MACE-MPA-0 (machine-learned potential) predicts that Y₆BSe₃S₂(010) surface in C2/m, monoclinic (11.7 Å thick film) has a surface energy σ of 0.8 J m-2.

hybrid DFT (HSE06) predicts that Ga₅PAs₂Sb₂(100) surface in I4̄m2, tetragonal (4.1 Å thick film) has a calculated bandgap of 1.5 eV.

r2SCAN+rVV10 gives Mg2ZrRh in P4mm (remark: doubtful: it includes the strain energy of another functional's geometry) a formation energy of -0.4 eV per atom.

PET-OMat-S (machine-learned potential) predicts that Pt₅B₂(110) surface in C2/c, monoclinic (9.0 Å thick film) has a surface energy σ of 1.5 J m-2.

DFT (r2SCAN) predicts that a neutral Se antisite on the Te site in Y₂TeSe in P4mm, tetragonal (32-atom cell, chemical potentials of the pure elements) has a formation enthalpy of -1.0 eV.

DFT-PBEsol gives HfMoN in P4/nmm, tetragonal a DOS near E_F (about ±0.2 eV) of 0.398 states/eV per atom, a modulus of rigidity (Hill average) of 155.9 GPa, a VRH-averaged elastic modulus E of 392.9 GPa, an elastic stiffness c11 of 499.1 GPa, an elastic stiffness c12 of 161.1 GPa and an elastic stiffness c13 of 157.6 GPa.

hybrid DFT (HSE06) predicts that Cl substituting for Br (site 2 of 6) in RbAg3Br6 in P1 (5.56% Cl) has a calculated maximum gap around the Fermi energy of 2.520 eV and a calculated gap between the highest occupied and lowest unoccupied levels of 0.166 eV.

rev-vdW-DF2 predicts that a neutral In antisite on the As site (site 3 of 6) in In₈PAs₆Sb in Cm, monoclinic (32-atom cell, chemical potentials of the pure elements) (remark: doubtful: it includes the strain energy of another functional's geometry) has a formation enthalpy of 1.8 eV.

DFT (r2SCAN) predicts that the (010) surface of TiRu6Si5 in Cmmm (6.2 Å film) has a DOS near E_F (about ±0.2 eV) of 0.453 states/eV per atom.

hybrid DFT (HSE06) predicts that Co₂Ni₃Al₂ in C2/m, monoclinic (remark: doubtful: the cells may be in different spin or electronic states, so their differences needn't come from the stated change) has a maximum atom-resolved spin moment of 2.027 μB.

mBEEF gives BaAg2VS4 in I222 (remark: doubtful: it includes the strain energy of another functional's geometry) a formation energy of -1.0 eV per atom.

HISS gives LaCuIn2 in Cmcm a DOS near E_F (about ±0.2 eV) of 0.331 states/eV per atom.